* RuZrHf2N4 [Pmmm], under biaxial strain of -1.6% in the (001) plane: r²SCAN calculated bandgap 0.00 eV